Calculated properties

Q: What does r2SCAN+rVV10, for the best-conducting or the mean polarisation give for BaSnS (P4/nmm)?
A: The energy of the lowest plasmon for the best-conducting or the mean polarisation is 3.80 eV.

Q: What does r2SCAN, for the best-conducting or the mean polarisation give for the W-Al compound WAl4 (Cm, monoclinic) (remark: above a zero of ε1 at 0.56 eV that is too damped to count)?
A: The energy of the lowest plasmon for the best-conducting or the mean polarisation is 18.62 eV.

Task: estimate the r2SCAN, for the best-conducting or the mean polarisation result for NbWO4F2 (P4/mmm, tetragonal).
Answer: energy of the lowest plasmon for the best-conducting or the mean polarisation 1.88 eV

Q: What does r2SCAN, for the best-conducting or the mean polarisation give for the Li-In compound Li3In7 (P63mc, hexagonal)?
A: The energy of the lowest plasmon for the best-conducting or the mean polarisation is 11.04 eV.

Q: What does r2SCAN, for the best-conducting or the mean polarisation give for Na2Li4GeSbS2 (I-4m2, tetragonal)?
A: The energy of the lowest plasmon for the best-conducting or the mean polarisation is 3.07 eV.

Task: estimate the r2SCAN, for the best-conducting or the mean polarisation result for the La-Au-In compound La3AuIn2 (P-3m1, trigonal) (remark: above a zero of ε1 at 4.11 eV that is too damped to count).
Answer: energy of the lowest plasmon for the best-conducting or the mean polarisation 11.36 eV

Task: estimate the r2SCAN, for the best-conducting or the mean polarisation result for the Pd-Pt-Al compound Pd2PtAl6 (P-3m1, trigonal).
Answer: energy of the lowest plasmon for the best-conducting or the mean polarisation 2.95 eV

Task: estimate the r2SCAN, for the best-conducting or the mean polarisation result for Ti2Ge3Si (Pmma) (remark: above a zero of ε1 at 0.63 eV that is too damped to count).
Answer: energy of the lowest plasmon for the best-conducting or the mean polarisation 18.49 eV

Task: estimate the r2SCAN+rVV10, for the best-conducting or the mean polarisation result for La8GeSb5 (I-4, tetragonal) (remark: above a zero of ε1 at 0.83 eV that is too damped to count).
Answer: energy of the lowest plasmon for the best-conducting or the mean polarisation 13.43 eV

Q: What does r2SCAN, for the best-conducting or the mean polarisation give for the Ca-La-Ir compound Ca3LaIr (Pm-3m, cubic) (remark: above a zero of ε1 at 0.56 eV that is too damped to count)?
A: The energy of the lowest plasmon for the best-conducting or the mean polarisation is 5.92 eV.

Task: estimate the r2SCAN+rVV10, for the best-conducting or the mean polarisation result for Mg2PdAgGeSb (R3m, rhombohedral).
Answer: energy of the lowest plasmon for the best-conducting or the mean polarisation 2.15 eV

Task: estimate the r2SCAN, for the best-conducting or the mean polarisation result for the titanium tantalum sulfide TiTa3S8 (P-3m1, trigonal) (remark: above a zero of ε1 at 1.53 eV that is too damped to count).
Answer: energy of the lowest plasmon for the best-conducting or the mean polarisation 21.76 eV

Task: estimate the r2SCAN+rVV10, for the best-conducting or the mean polarisation result for the zirconium nitride ZrN (P63/mmc, hexagonal).
Answer: energy of the lowest plasmon for the best-conducting or the mean polarisation 3.03 eV

Task: estimate the r2SCAN, for the best-conducting or the mean polarisation result for Sc3SiN2 (P63/mmc, hexagonal) (remark: above a zero of ε1 at 3.24 eV that is too damped to count).
Answer: energy of the lowest plasmon for the best-conducting or the mean polarisation 13.95 eV

Task: estimate the r2SCAN, for the best-conducting or the mean polarisation result for Na5Cd12In12 (I-43m) (remark: above a zero of ε1 at 0.21 eV that is too damped to count).
Answer: energy of the lowest plasmon for the best-conducting or the mean polarisation 9.30 eV

Q: What does r2SCAN, for the best-conducting or the mean polarisation give for the cesium potassium oxide Cs2K2O (Cmcm, orthorhombic) (wavelength: 633, thickness: 10)?
A: The energy of the lowest plasmon for the best-conducting or the mean polarisation is 2.25 eV.